{"compound": "Ta2N", "space_group": "P-3m1", "system": "randomly placed H atoms on N sites, 12.1 per 100 lattice sites, or 36% of the N sites", "method": "DFT-PBEsol", "remark": "a cell changed shape, which a film might not allow", "typical nearest-neighbor distance d(H–H) [angstrom]": 2.88, "typical nearest-neighbor distance from H to N [angstrom]": 2.93, "typical nearest-neighbor distance from H to Ta [angstrom]": 2.04, "typical nearest-neighbor distance d(N–N) [angstrom]": 2.97, "typical nearest-neighbor distance from N to Ta [angstrom]": 2.11, "typical nearest-neighbor distance d(Ta–Ta) [angstrom]": 2.82}